Computed values

When the (111) surface of K2WCl6 in Fm-3m (17.3 Å film) is calculated with PET-OMat-S (machine-learned potential), the surface energy per unit area is 0.0 J/m².

We ran PBE+D3(BJ) on the (0001) surface of A-type Lu2O3 in P-3m1 (11.5 Å film) (remark: doubtful: it includes the strain energy of another functional's geometry) and found that its surface energy per unit area is 1.0 J/m².

We ran PBEsol on the (001) facet of Ni$_{3}$Mg$_{4}$ in C2/m, No. 12 (16.0 Å slab) and found that its surface energy per unit area is 1.2 J/m².

We ran optB88-vdW on the (010) facet of ScYLa$_{2}$O$_{6}$ in Cm, No. 8 (5.6 Å slab) (remark: doubtful: it includes the strain energy of another functional's geometry) and found that its surface energy per unit area is 1.3 J/m².

When the (0001) surface of Ga in R-3m (6.1 Å film) is calculated with r²SCAN, the surface energy per unit area is 0.6 J/m². Experiment gives Ga (Cmce) a mean surface energy of 0.767 J/m² (283 to 293 K).

When the (11-20) facet of δ-tungsten mononitride in P-6m2, No. 187 (8.6 Å slab) is calculated with PBE, the surface energy per unit area is 1.7 J/m².

When the (001) facet of Nb$_{2}$TaC$_{3}$ in Immm, No. 71 (14.3 Å slab) is calculated with PET-MAD-S 1.6 (machine-learned potential), the surface energy per unit area is 3.3 J/m².

We ran r²SCAN on the (110) facet of SnZnTi$_{2}$ in Pmmm, No. 47 (7.1 Å slab) and found that its surface energy per unit area is 1.3 J/m².

When the (100) surface of Rb2S3 in Cmc21 (11.3 Å film) is calculated with PET-OMAD-S (machine-learned potential), the surface energy per unit area is 0.2 J/m².

We ran PBEsol on the (11-20) facet of CaSrO$_{2}$ in P-6m2, No. 187 (5.1 Å slab) and found that its surface energy per unit area is 1.2 J/m².

We ran PBEsol on the (100) facet of Ni$_{3}$Mo in Pmmn, No. 59 (8.4 Å slab) and found that its surface energy per unit area is 2.6 J/m².

When the (010) facet of Al$_{3}$GaAs$_{3}$Sb in Cm, No. 8 (10.2 Å slab) is calculated with LDA, the surface energy per unit area is 0.8 J/m².

When the (001) surface of AgCu6 in C2/m (5.7 Å film) is calculated with r²SCAN, the surface energy per unit area is 1.9 J/m².

We ran PET-OMAD-S (machine-learned potential) on the (100) facet of Sc$_{4}$YN$_{5}$ in C2/m, No. 12 (9.4 Å slab) and found that its surface energy per unit area is 3.0 J/m².

When the (110) surface of zinc-blende CdTe in F-43m (7.0 Å film) is calculated with PBEsol, the surface energy per unit area is 0.3 J/m².

When the (100) facet of NiCoB$_{2}$ in P2$_{1}$/m, No. 11 (3.7 Å slab) is calculated with PBE (remark: doubtful: it includes the strain energy of another functional's geometry), the surface energy per unit area is 2.7 J/m².

We ran PBE+D3 on the (11-20) surface of Ga5P2As3 in R3m (6.0 Å film) (remark: doubtful: it includes the strain energy of another functional's geometry) and found that its surface energy per unit area is 0.9 J/m².

When the (010) facet of Pt$_{2}$GeSi in P2$_{1}$/m, No. 11 (5.5 Å slab) is calculated with optB88-vdW (remark: doubtful: it includes the strain energy of another functional's geometry), the surface energy per unit area is 1.4 J/m².

When the (110) facet of Ni$_{2}$GeSi in Pmm2, No. 25 (4.5 Å slab) is calculated with PBE (remark: doubtful: it includes the strain energy of another functional's geometry), the surface energy per unit area is 0.9 J/m².

We ran RPBE on the (110) facet of SnCs$_{2}$Br$_{2}$I$_{4}$ in Imm2, No. 44 (6.9 Å slab) (remark: doubtful: it includes the strain energy of another functional's geometry) and found that its surface energy per unit area is 0.0 J/m².

When the (100) facet of Hg$_{2}$K in Imma, No. 74 (7.6 Å slab) is calculated with PBEsol, the surface energy per unit area is 0.3 J/m².

We ran PBEsol on the (110) facet of In$_{2}$Sc$_{3}$N$_{5}$ in I4/mmm, No. 139 (9.1 Å slab) and found that its surface energy per unit area is 1.1 J/m².

We ran PW91 on the (001) facet of WSBr in F-43m, No. 216 (15.1 Å slab) (remark: doubtful: it includes the strain energy of another functional's geometry) and found that its surface energy per unit area is 0.3 J/m².

We ran PBE on the (11-20) facet of Zn$_{2}$SSe in P3m1, No. 156 (7.9 Å slab) and found that its surface energy per unit area is 0.3 J/m².